Simulation summary

## triclinic F6H18N4O10S2Te2 (P1, No. 1)
r2SCAN+rVV10 results
mean Bader basin volume (N): 15.4 Å³
mean Bader basin volume (H): 2.5 Å³
mean Bader basin volume (Te): 15.6 Å³
mean Bader basin volume (S): 3.5 Å³
mean Bader basin volume (O): 16.1 Å³
mean Bader basin volume (F): 16.4 Å³

## rhombohedral La6RhIrPt2 intermetallic (R3, No. 146)
DFT-r2SCAN results
mean Bader basin volume (La): 28.1 Å³
mean Bader basin volume (Rh): 33.8 Å³
mean Bader basin volume (Ir): 35.7 Å³
mean Bader basin volume (Pt): 36.5 Å³

## orthorhombic GeLa4NSb (Cmcm, No. 63)
r2SCAN+rVV10 results
mean Bader basin volume (La): 24.6 Å³
mean Bader basin volume (Ge): 41.1 Å³
mean Bader basin volume (Sb): 43.9 Å³
mean Bader basin volume (N): 14.7 Å³

## tetragonal CoO6PtSb (P42nm, No. 102)
r2SCAN+U results
mean Bader basin volume (Co): 7.6 Å³
mean Bader basin volume (Pt): 12.3 Å³
mean Bader basin volume (Sb): 9.2 Å³
mean Bader basin volume (O): 11.4 Å³